First-principles data

| crystal | space group | case | theory | remark | result |
|---|---|---|---|---|---|
| Hf₂Zr₂Se₇Te | Pm, No. 6 | uniaxial strain ∥ [100]: -1.5% | r2SCAN+D3(BJ) | - | energy relative to the unstrained cell 2.072 meV/atom; uniaxial stress, positive in tension -1.649 GPa |
| Cd₇S₆Te | R-3m, No. 166 | - | PET-MAD-S 1.6 (machine-learned potential) | - | elastic constant C44 33.13 GPa; Poisson's ratio (Hill average) 0.319; longitudinal speed of sound in a polycrystal 4.352 km/s; transverse speed of sound in a polycrystal 2.244 km/s; elastic Debye temperature 270.3 K |
| CaZrN₂ | R-3m, No. 166 | - | SevenNet-0 (machine-learned potential) | - | lowest optical phonon at the zone centre (negative if imaginary) 108.2 cm⁻¹ |
| Ag₄Sn₃Se₈ | R-3m, No. 166 | -2.4% biaxial strain parallel to (11-20) | DFT-r2SCAN | - | strain normal to the (11-20) plane 2.635 % |
| Ir7Sn | Fm-3m | - | DFT-r2SCAN | - | shear modulus (Hill average) 188.7 GPa; Young's modulus (Hill average) 475.7 GPa; elastic constant C11 523.5 GPa; elastic constant C12 234.2 GPa; elastic constant C44 225.5 GPa; Poisson's ratio (Hill average) 0.260 |
| ZnCoC₄N₄Se₄ | I-4, No. 82 | - | GW (G₀W₀@r2SCAN) | - | calculated band gap 3.62 eV |
| C₁₀H₆N₂O₄ | P-1, No. 2 | - | r2SCAN+D3(BJ) | - | lowest optical phonon at the zone centre (negative if imaginary) 43.24 cm⁻¹ |
| LiMgFeO3 | Imm2 | -0.75% uniaxial strain along [001] | SCAN | - | net moment 0.00 μB per atom |
| Cu₂AuAl | P4/mmm, No. 123 | - | DFT-HSE06 | - | calculated band gap 0.00 eV |
| C₂H₆O₆ | P2₁/c, No. 14 | - | optPBE-vdW | doubtful: it relaxed to a cell whose proportions differ from the given one's by over 8% | mean electron mass 4.11 electron masses |
| WZnAl₂ | I-4m2, No. 119 | - | DFT-r2SCAN | - | density 8.688 g/cm³; mean distance to the nearest neighbour 2.618 Å; lattice constant a 3.702 Å; lattice constant c 8.455 Å; shortest distance from W to another atom 2.618 Å |
| Yb₆TaO₁₂ | R-3, No. 148 | - | MACE-MPA-0 (machine-learned potential) | doubtful: this method may have relaxed the cell to another structure than the given one; without LO-TO splitting | top optical phonon 744 cm⁻¹ |